Calculated properties

The (11-20) facet of InGaAlAs3 (space group P3m1) (8.2 Å thin film) was studied in PBEsol, where its ionization potential equals 5.1 eV.

A (11-20)-oriented film of ScYN2 (~8 Å thick, outermost Sc replaced by Bi) was studied in r²SCAN, where its ionization potential equals 3.1 eV.

The (11-20) surface of ScAlSb2 (space group R3m) (8.9 Å film) was studied in SCAN (remark: doubtful: the cells may differ in a second way, such as a distortion that only some of them made, so their differences needn't come from the stated change), where its ionization potential equals 5.2 eV.

Within PBEsol, the (10-10) surface of Mg2SnS3 (space group P-3m1) (6.6 Å film) is found to have an ionization potential of 5.7 eV.

The (11-20) surface of InGaSb2 (space group P3m1) (6.7 Å film) was studied in PBEsol, where its ionization potential equals 4.9 eV.

Within HSE06, the (100) facet of InAl2Sb3 (space group I-4m2) (6.7 Å thin film) is found to have an ionization potential of 5.2 eV.

Within r²SCAN, the (001) facet of aluminium phosphate (AlPO4) (space group P21) (4.5 Å thin film) is found to have an ionization potential of 8.7 eV.

A sheet of 3R-MoSSe (space group R3m) (2 layers) was studied in PBE+D3(BJ) (remark: doubtful), where its ionization potential equals 4.5 eV.

Within PBE, the (010) facet of Al2InGa2P3As2 (space group Cm) (8.0 Å thin film) is found to have an ionization potential of 5.3 eV.

Within rSCAN, a sheet of HfSSe (space group P3m1) (2 layers) (remark: doubtful) is found to have an ionization potential of 6.0 eV.

The (11-20) surface of KSbO3 (space group R-3) (8.1 Å film) was studied in PBE, where its ionization potential equals 6.1 eV.

Within LDA, the (11-20) surface of Cd2SSe (space group R3m) (6.4 Å film) is found to have an ionization potential of 6.0 eV.